DFT results

iron indium sulfide in I-42m, neutral S_i, 35-atom supercell, referenced to the pure elements; DFT (PBEsol); formation enthalpy: 1.30 eV
CdSnO2 (cadmium tin oxide) in Pm, neutral V_Cd (site 3 of 3), 24-atom supercell, referenced to the pure elements; MACE-MPA-0 (machine-learned potential) (remark: doubtful: it includes the strain energy of another functional's geometry); formation enthalpy: 0.70 eV
InGaPAs in R3m, neutral V_P (site 2 of 4), 48-atom supercell, referenced to the pure elements; r2SCAN+D3(BJ) (remark: doubtful: it includes the strain energy of another functional's geometry); formation enthalpy: 2.86 eV
Ti2As (titanium arsenide) in P31m, neutral V_Ti (12-fold site), supercell size: 54 atoms, chemical potential limit: As-rich; DFT-LDA (remark: doubtful: it includes the strain energy of another functional's geometry); formation enthalpy: -0.27 eV
NbMo3C2N2 in P-6m2, neutral Nb_Mo (next to 3 C and 3 N), 32-atom supercell, referenced to the pure elements; MACE-MPA-0 (machine-learned potential); formation enthalpy: -1.06 eV
intermetallic Mg4Bi3 in I-43d, neutral Mg_Bi, supercell size: 28 atoms, chemical potential limit: Bi-rich; HSE06 hybrid DFT (remark: doubtful: it includes the strain energy of another functional's geometry); formation enthalpy: 0.69 eV
Ca3InN3 (calcium indium nitride) in P63/m, neutral V_In, 28-atom supercell, referenced to the pure elements; HSE06 hybrid DFT (remark: doubtful: it includes the strain energy of another functional's geometry); formation enthalpy: 3.38 eV
Sn4Ge3Si3 in Cm, neutral V_Sn (next to 4 Ge), 30-atom supercell, referenced to the pure elements; rSCAN (remark: doubtful: it includes the strain energy of another functional's geometry); formation enthalpy: 0.31 eV
intermetallic Fe4Pt3Ni5 in Amm2, neutral V_Pt (next to 6 Fe and 6 Ni), 24-atom supercell, referenced to the pure elements; SevenNet-0 (machine-learned potential); formation enthalpy: 1.36 eV
WMo3Se6Te2 in Imm2, neutral O_i, 24-atom supercell, referenced to the pure elements; rVV10 (remark: doubtful: it relaxed to a cell whose proportions differ from the given one's by over 8%); formation enthalpy: 0.75 eV
WMo3S3Te5 in Pm, neutral V_Mo (site 3 of 3), 24-atom supercell, referenced to the pure elements; SCAN+rVV10 (remark: doubtful: it includes the strain energy of another functional's geometry); formation enthalpy: 3.97 eV
Sc3AsTe2 in C2/c, neutral Te_Sc (site 2 of 2), 36-atom supercell, referenced to the pure elements; r2SCAN meta-GGA; formation enthalpy: 3.01 eV
Hf5Sb3 (hafnium antimonide) in Fmmm, neutral H_i, supercell size: 32 atoms, chemical potential limit: Hf-rich; MACE-MPA-0 (machine-learned potential); formation enthalpy: -0.62 eV
Cd2HgZnS4 (cadmium mercury zinc sulfide) in Pmm2, neutral V_Cd, 32-atom supercell, referenced to the pure elements; HSE06 hybrid DFT (remark: doubtful: it includes the strain energy of another functional's geometry); formation enthalpy: 4.93 eV
Rb5NaO2Te in P4/mmm, neutral V_Na, 36-atom supercell, referenced to the pure elements; r2SCAN+D3(BJ)-ATM; formation enthalpy: 2.39 eV
Pb4CdS5 (lead cadmium sulfide) in Immm, neutral Pb_S (site 1 of 3), 30-atom supercell, referenced to the pure elements; r2SCAN meta-GGA; formation enthalpy: 3.60 eV
intermetallic Pd5Ag2Bi in C2/m, neutral Ag_Pd (next to 4 Ag, 2 Bi and 6 Pd), 32-atom supercell, referenced to the pure elements; PET-OMAD-S (machine-learned potential); formation enthalpy: 0.30 eV
YCuMnGe2 in I-4m2, neutral Ge-on-Cu antisite, 25-atom cell, from the pure elements; PET-OMat-S (machine-learned potential); formation enthalpy: 1.00 eV
MgLa2Ge2 (magnesium lanthanum germanide) in P4/mbm, neutral La_i, 30-atom supercell, referenced to the pure elements; MS2 (remark: doubtful: it includes the strain energy of another functional's geometry); formation enthalpy: 2.28 eV
CdHg5S6 (cadmium mercury sulfide) in P1, neutral V_Hg (site 3 of 3), 24-atom supercell, referenced to the pure elements; r2SCAN+D3(BJ); formation enthalpy: 2.74 eV
Ir5Co3 in Cmmm, neutral Co vacancy (next to 2 Co and 10 Ir), 32-atom cell, Ir-rich; DFT (PBEsol) (remark: doubtful); formation enthalpy: 2.25 eV
HfTaTi2Se8 in Cm, neutral H interstitial, 36-atom cell, from the pure elements; r2SCAN+D3(BJ); formation enthalpy: 0.98 eV
Ga5Al2As4Sb3 in P1, neutral Sb_Ga (site 5 of 5), 42-atom supercell, referenced to the pure elements; DFT (PBEsol); formation enthalpy: 1.87 eV
Zr3SiO8 in I-42m, neutral V_Zr (4-fold site), 24-atom supercell, referenced to the pure elements; r2SCAN meta-GGA; formation enthalpy: 16.82 eV